{"formula": "SrCa4Ag5", "sg": "P4/mmm", "case": "+1% biaxial strain in the (001) plane, other dimensions held", "xc": "r²SCAN", "mean NN distance [Å]": 3.224, "shortest bond length from Sr to its first coordination sphere [Å]": 3.411, "maximum first-shell bond length around strontium [Å]": 3.816}
{"formula": "FrKNaBi", "sg": "P-3m1, trigonal", "case": "with the lattice vectors of FrKNaSb", "xc": "HSE06", "mean NN distance [Å]": 3.543, "avg. NN distance at the Bi site (10 neighbors) [Å]": 3.665}
{"formula": "CrC", "sg": "Cmcm", "case": "on the lattice of CrB", "xc": "PBEsol", "mean NN distance [Å]": 1.922, "avg. NN distance at the C site (2 neighbors) [Å]": 1.986}
{"formula": "Y5S6", "sg": "C2/m, monoclinic", "case": "+1.12% shear deformation between [010] and [001]", "xc": "r²SCAN", "mean NN distance [Å]": 2.737, "shortest bond length from Y to its first coordination sphere [Å]": 2.727, "maximum first-shell bond length around yttrium [Å]": 2.777}
{"formula": "PtBr2", "sg": "Pa-3, cubic", "case": "with the lattice vectors of PdBr2", "xc": "PBEsol", "mean NN distance [Å]": 2.609, "avg. NN distance at the Pt site (6 neighbors) [Å]": 2.609}
{"formula": "Zr4HfSiN2", "sg": "P-6m2, hexagonal", "case": "with the lattice vectors of Ti4HfSiN2", "xc": "r²SCAN", "mean NN distance [Å]": 2.315, "avg. NN distance at the Zr site (3 neighbors) [Å]": 2.164}
{"formula": "Y3Si7", "sg": "Cmmm, orthorhombic", "case": "with the lattice vectors of Y3Ge7", "xc": "r²SCAN", "mean NN distance [Å]": 2.814, "average Si-site bond length (first coordination sphere) [Å]": 2.927}
{"formula": "Nb5Pb", "sg": "Cmmm, orthorhombic", "case": "+2.4% shear deformation between [001] and [100]", "xc": "r²SCAN", "mean NN distance [Å]": 2.836, "shortest bond length from Pb to its first coordination sphere [Å]": 2.886, "maximum first-shell bond length around lead [Å]": 3.498}
{"formula": "Zn3Sb2", "sg": "C2/m", "case": "+2.4% biaxial strain in the (010) plane, other dimensions held", "xc": "r²SCAN", "mean NN distance [Å]": 2.590, "shortest bond length from Sb to its first coordination sphere [Å]": 2.600, "maximum first-shell bond length around antimony [Å]": 3.662}
{"formula": "Sr3Cu2Fe2O5S2", "sg": "I4/mmm, tetragonal", "case": "(001) plane strained biaxially by +2%, remaining dimensions unchanged", "xc": "r²SCAN", "mean NN distance [Å]": 2.240, "shortest bond length from Cu to its first coordination sphere [Å]": 2.421, "maximum first-shell bond length around copper [Å]": 2.421}
{"formula": "UCu2Si2", "sg": "P4/nmm", "case": "+3% biaxial strain in the (100) plane, other dimensions held", "xc": "PBEsol", "mean NN distance [Å]": 2.504, "shortest bond length from U to its first coordination sphere [Å]": 3.078, "maximum first-shell bond length around uranium [Å]": 3.230}
{"formula": "Hf5ZrC2P2", "sg": "Amm2", "case": "+3% biaxial strain in the (100) plane, other dimensions held", "xc": "r²SCAN", "mean NN distance [Å]": 2.380, "shortest bond length from C to its first coordination sphere [Å]": 2.256, "maximum first-shell bond length around carbon [Å]": 2.350}
{"formula": "Pt2Si3", "sg": "P-3m1, trigonal", "case": "with the lattice vectors of Pt2Al3", "xc": "PBEsol", "mean NN distance [Å]": 2.435, "average Si-site bond length (first coordination sphere) [Å]": 2.756}
{"formula": "MnRhAs", "sg": "P-62m, hexagonal", "case": "↑↑↓ spin order", "xc": "PBEsol", "mean NN distance [Å]": 2.460}
{"formula": "Mg2Sc6O", "sg": "Fm-3m", "case": "-3.6% biaxial strain in the (001) plane, other dimensions held", "xc": "r²SCAN", "mean NN distance [Å]": 2.393, "shortest bond length from Mg to its first coordination sphere [Å]": 3.101, "maximum first-shell bond length around magnesium [Å]": 3.159}
{"formula": "InAl6P7", "sg": "R3m, rhombohedral", "case": "+2% axial strain along [11-20] at fixed cross-section", "xc": "HSE06", "mean NN distance [Å]": 2.384, "shortest bond length from Al to its first coordination sphere [Å]": 2.360, "maximum first-shell bond length around aluminum [Å]": 2.410}
{"formula": "Be2Zn3S5", "sg": "R3m, rhombohedral", "case": "+2.4% axial strain along [0001] at fixed cross-section", "xc": "HSE06", "mean NN distance [Å]": 2.228, "shortest bond length from Be to its first coordination sphere [Å]": 2.114, "maximum first-shell bond length around beryllium [Å]": 2.225}
{"formula": "Zr7Cr6", "sg": "R-3m", "case": "on the lattice of Ta7Cr6", "xc": "r²SCAN", "mean NN distance [Å]": 2.574, "average Zr-site bond length (first coordination sphere) [Å]": 2.926}
{"formula": "chalcostibite CuSbS2", "case": "-3.6% axial strain along [010] at fixed cross-section", "xc": "HSE06", "mean NN distance [Å]": 2.335, "shortest bond length from Sb to its first coordination sphere [Å]": 2.430, "maximum first-shell bond length around antimony [Å]": 2.542}
{"formula": "CaZn", "sg": "Cmcm, orthorhombic", "case": "+1.2% shear deformation between [100] and [010]", "xc": "r²SCAN", "mean NN distance [Å]": 2.849, "shortest bond length from Ca to its first coordination sphere [Å]": 3.100, "maximum first-shell bond length around calcium [Å]": 3.294}
{"formula": "In4PSb3", "sg": "I-42m, tetragonal", "case": "with the lattice vectors of In4AsSb3", "xc": "r²SCAN", "mean NN distance [Å]": 2.705, "avg. NN distance at the P site (4 neighbors) [Å]": 2.615}
{"formula": "BaNiO2", "sg": "P3121, trigonal", "case": "with the lattice vectors of BaZnO2", "xc": "HSE06", "mean NN distance [Å]": 2.129, "avg. NN distance at the Ni site (4 neighbors) [Å]": 1.969}
{"formula": "Rb2NaFeBr6", "sg": "Immm, orthorhombic", "case": "120° spiral magnetic order", "xc": "PBEsol", "mean NN distance [Å]": 2.808}
{"formula": "Y2MnS4", "sg": "Fd-3m, cubic", "case": "+3% axial strain along [001] at fixed cross-section", "xc": "PBEsol", "mean NN distance [Å]": 2.522, "shortest bond length from S to its first coordination sphere [Å]": 2.442, "maximum first-shell bond length around sulfur [Å]": 2.744}